DFT results

## Li₂FeNiF₆ in #2
PBE+U results
magnetic moment per atom: 0.20 μB/atom

## Mn₄Ni₃Pd in #229
r²SCAN results
magnetic moment per atom: 0.06 μB/atom

## TiV₃O₈ in #10, pressure: 5 GPa
vdW-DF-C09 results
magnetic moment per atom: 0.25 μB/atom

## Fe₄Co₃Ni in #65
r²SCAN results
magnetic moment per atom: 2.29 μB/atom

## MnFePt in Cm
PBE results
magnetic moment per atom: 0.00 μB/atom

## nickelous fluoride in #136, at the lattice parameters of MnF₂
PBEsol results
magnetic moment per atom: 0.00 μB/atom

## KNaNiF4 in I4mm
PW91 results
magnetic moment per atom: 0.29 μB/atom

## Tb₃Al in #221, uniaxial strain ε = +1% along [111]
rSCAN results
magnetic moment per atom: 4.95 μB/atom

## VSi₂C₂Sn in #156
PBE results
magnetic moment per atom: 0.24 μB/atom

## EuZnSiSe₄ in #40, -1% (010) biaxial strain
LDA results
magnetic moment per atom: 1.00 μB/atom

## elpasolite K₂NaCrF₆
LDA results
magnetic moment per atom: 0.30 μB/atom

## WVS₂Te₂ in #156, +4.5% (0001) biaxial strain
LDA results
magnetic moment per atom: 0.10 μB/atom